Calculated properties

At the r2SCAN+rVV10 level, the reaction O-H* + TiF4 → O-TiF3* + HF (first ligand exchange) on hydroxylated α-Al2O3(0001), with 15.3 bridging OH per nm² (1.37 nm² cell) shows a slab HOMO energy vs. vacuum before reaction of -5.57 eV, an energy of the slab's lowest unoccupied state relative to the vacuum level before reaction of -0.59 eV and an out-of-plane dipole moment change per cell from the starting surface to the transition state (outward positive) of -1.16 e Å.
At the r2SCAN+rVV10 level, the etch step (*N)(*O)2SiF + HCl(g) → (*O)2SiClF···*NH (HCl adding across the Si-N back bond) on amorphous Si2N2O with 1.7 NH2, 3.4 OH and 3.4 NH per nm² (at the Si that starts bonded to F at 1.59, O at 1.62, O at 1.62 and N at 1.70 Å, 1.18 nm² cell) (remark: one patch of a glass that a learned potential made; one site of one small amorphous model; the surface is metastable, as it has a lower form) shows a slab HOMO energy vs. vacuum before the reaction step of -6.01 eV and a slab LUMO energy vs. vacuum before the reaction step of -1.52 eV.